Calculated properties

We ran transition-state theory on r2SCAN+rVV10 on p-toluidine adsorbed on methylated amorphous SiO2 (a model of SiOCH), with 2.8 Si-CH3 and 1.4 OH per nm² (1.45 nm² cell) (remark: not checked against measurements; one patch of a glass that a learned potential made; the slab may have a lower form) and found that its Arrhenius parameter Ea of molecular desorption at 250 °C is 0.92 eV, its log10 of the attempt frequency for molecular desorption in s⁻¹ at 250 °C is 18.3, its lg(k_des/s⁻¹), molecular desorption, T = 150 °C is 7.4, its lg(k_des/s⁻¹), molecular desorption, T = 250 °C is 9.5, its lg(k_des/s⁻¹), molecular desorption, T = 350 °C is 10.9 and its lg(k_des/s⁻¹), molecular desorption, T = 450 °C is 11.9. We ran scalar-relativistic CCSD(T) on an isolated pair of neutral Li and Re atoms (lowest electronic state found, spin-unrestricted) (remark: unlike r2SCAN's) and found that its N↑ − N↓ at 0.3 Å separation is 2, its N↑ − N↓ at 0.35 Å separation is 2, its N↑ − N↓ at 0.4 Å separation is 2, its N↑ − N↓ at 0.45 Å separation is 2, its N↑ − N↓ at 0.7 Å separation is 2 and its N↑ − N↓ at 0.8 Å separation is 2. When the surface reaction CH₃NC(CH₃)NCH_ads → CH₃NC(CH₃)NC_ads + H_ads on single-crystal Cu(111) is calculated with optB88-vdW//rev-vdW-DF2 (remark: the same calculation in rev-vdW-DF2 missed its lab check), the forward activation barrier from the adsorbed reactant is 0.99 eV. We ran LAK on r2SCAN geometries on an In atom (bonded to 5 O at 2.09 to 2.16 Å) in amorphous 2:1:1 indium-gallium-zinc oxide (undefected host, quenched structure no. 7) (remark: such values missed their lab check, which had only other elements; a learned potential made the glass) and found that its ¹¹⁵In NQCC (C_Q) is 174 MHz. We ran PBEsol ΔSCF on HSE06 geometries on an O atom (bonded to 3 Al at 1.85 to 1.99 Å; 3.4 Å from the defect's centre; 1.6 Å into the amorphous Al2O3 from the interface) at interstitial H (charge +1; 2.2 Å into the amorphous Al2O3 from the interface) in a stack of non-crystalline ZrO₂ layer over a non-crystalline Al₂O₃ underlayer (remark: atoms' shifts narrowly missed their lab check; one small model of the interface; includes a wider rearrangement of the stack; includes this model's interface dipole) and found that its O 1s binding energy shift relative to the average inside the defect-free amorphous ZrO₂ is 1.18 eV, its oxygen 1s chemical shift excluding final-state screening, referred to the average photoemission line inside the amorphous ZrO₂ film without the defect is 0.50 eV and its final-state relaxation component of the oxygen 1s photoemission shift from the average line inside the amorphous ZrO₂ before the defect is introduced is 0.68 eV. When the reaction H2(g) + Cl* → H* + HCl(g) (exchange with a surface group; the two bonds swap partners) at a surface Ge atom on Cl-passivated Ge(111) (surface supercell of 1.25 nm²) is calculated with HSE06-D3(BJ)//r2SCAN+rVV10 (remark: not checked against measurements), the ΔE‡ (from the adsorbed state) is 2.10 eV, the ETS relative to separated reactants is 2.05 eV and the backward barrier from the adsorbed products is 1.78 eV. When the reaction C2H4* → CH2CH* + H* on Al/Ni-terminated NiAl(110) precovered with 6.4 Al(CH3) per nm² (0.94 nm² cell) is calculated with harmonic transition-state theory on RPBE//rev-vdW-DF2 (remark: the layer rearranges into a higher form than its reference, and a lower one may exist; only an estimate, as no saddle converged), the log10 of the forward rate constant in s⁻¹ at 200 °C is -12.7, the log10 of the forward rate constant in s⁻¹ at 300 °C is -8.6, the log10 of the forward rate constant in s⁻¹ at 400 °C is -5.8, the common logarithm of the rate constant of the back reaction in s⁻¹ per site, at 300 °C and unit coverages is 8.7 and the decadic logarithm of the reactive sticking coefficient at 300 °C in the absence of blocking by the layer is -23.4. We ran r2SCAN (VASP) on potassium interstitial at an intrinsic-type stacking fault with (111) fault plane in Si (silicon) [#227] (charge state +1) and found that its net atomic charge of K from Bader analysis, lowest-energy site in the fault is 0.6 e, its minimum K–Si separation for the most stable site within the fault is 2.696 Å, its Q_Bader(K), far from the fault is 0.5 e and its shortest K–Si bond length far from the fault is 2.586 Å. When an O atom (bonded to 3 Ga; 2.61 Å from the defect) at interstitial H (charge +1; as a hydroxyl; nearest metals Ga at 2.3 Å, Zn at 2.4 Å, Ga at 2.5 Å, Zn at 2.7 Å and Ga at 2.9 Å) in amorphous 1:2:1 indium-gallium-zinc oxide is calculated with HSE06 on r2SCAN geometries (remark: such values missed their lab check; a learned potential made the glass), the ¹⁷O quadrupolar coupling constant C_Q is 6.14 MHz. We ran r2SCAN on HSE06 geometries on the point defect Feᵢ in β-silicon nitride (charge 0, spin 1, about S6 symmetry, nucleus: N with 3 Si at 1.73 Å, 3.3 Å from the atom with the most spin, mean of 6 alike) and found that its ¹⁴N nuclear quadrupole coupling constant is -2.31 MHz and its atomic spin population (Voronoi partitioning) is -0.012 electrons. We ran LAK on r2SCAN geometries on an O atom (bonded to 1 In, 1 Ga and 1 Zn; 2.99 Å from the defect) at an O vacancy (charge +2; the missing O was bonded to 2 In, 1 Ga and 1 Zn; nearest metals Zn at 1.9 Å, Ga at 2.0 Å, In at 2.3 Å, In at 3.1 Å and In at 3.6 Å) in a-InGaZnO₄ at a low density of 5.24 g/cm³ (remark: such values missed their lab check; a learned potential made the glass; includes a lasting rearrangement of the glass) and found that its ¹⁷O quadrupolar coupling constant C_Q is 4.88 MHz. When Hᵢ-Hᵢ in sapphire (alumina) (charge +2, atom: O with 1 H at 0.99 Å and 3 Al at 1.90 to 2.03 Å, 1.0 Å from the defect) is calculated with r²SCAN, the ground-state partial charge on oxygen from Bader analysis is -1.56 e and the defect-induced change in the Bader charge on oxygen is 0.11 e. When an isolated pair of neutral V and Ga atoms (lowest electronic state found, spin-unrestricted) is calculated with scalar-relativistic MP2 (remark: unlike r2SCAN's), the N↑ − N↓ at 1.6 Å separation is 0.00 and the N↑ − N↓ at 2.2 Å separation is 4. We ran LAK on r2SCAN geometries on an O vacancy holding one H (charge 0; as H on metal; the missing O was bonded to 1 In, 2 Ga and 1 Zn; nearest metals In at 1.8 Å, Ga at 2.0 Å, Zn at 2.2 Å, Ga at 2.5 Å and Ga at 3.5 Å) in amorphous 3:2:1 indium-gallium-zinc oxide (remark: not checked against measurements; a learned potential made the glass; it may ionize in a larger cell; this form is never the stable one in HSE06) and found that its In, Ga and H hyperfine-induced ESR width (SD of the full spectrum about its centre) is 136.4 mT, its square root of the second central moment of the full EPR spectrum due to In, Ga and H hyperfine interactions without the nucleus contributing most is 52.8 mT and its participation ratio (PR) of the spin density as a fraction of a roughly 170-atom cell is 0.053. We ran r2SCAN+rVV10 on the reaction HfCl4 → HfCl3* + Cl* on non-crystalline Ta₂O₅ with 4.7 surface OH groups per square nanometer (supercell area of 1.27 nm²) (remark: one patch of a glass that a learned potential made; the slab has a lower form) and found that its length of the new Hf-O bond in the product is 2.20 Å and its length of the new Cl-Ta bond in the product is 2.58 Å. We ran RPBE//rev-vdW-DF2 on the reaction Ru(chd)(CO)3* → Ru(CO)3* + chd* on Ru(10-11) (chd: 1,3-cyclohexadiene) (remark: this method puts whole depositions too far uphill; a ligand is bound by another atom than usual) and found that its reaction energy E_rxn, non-interacting separate adsorbates is -0.23 eV.